First-principles data

crystal & symmetry & theory & result \\
\hline
rhombohedral Y8NSe3S3 & R-3m & DFT-r2SCAN & electrons per atom (filled shells, Y 4d) 2.0; band centre from the Fermi level (filled shells, Y 4d) -2.92 eV; electrons per atom (filled shells, N 2p) 4.1; band centre from the Fermi level (filled shells, N 2p) -4.02 eV; electrons per atom (filled shells, Se 4p) 4.6; band centre from the Fermi level (filled shells, Se 4p) -4.86 eV \\
monoclinic BaPd2Te4 & P2_1/m & r²SCAN+rVV10 & electrons per atom (filled shells, Te 5p) 4.4; band centre from the valence band top (filled shells, Te 5p) -2.61 eV \\
tetragonal ScCu4Zn2 & I4/mmm & DFT-r2SCAN & electrons per atom (filled shells, Sc 3d) 2.0; band centre from the Fermi level (filled shells, Sc 3d) -2.11 eV; electrons per atom (filled shells, Cu 3d) 9.8; band centre from the Fermi level (filled shells, Cu 3d) -3.26 eV; electrons per atom (filled shells, Zn 3d) 10; band centre from the Fermi level (filled shells, Zn 3d) -7.61 eV \\
monoclinic ZnTiNb2O8 & P2 & DFT-r2SCAN & electrons per atom (filled shells, O 2p) 4.9; band centre from the valence band top (filled shells, O 2p) -2.51 eV \\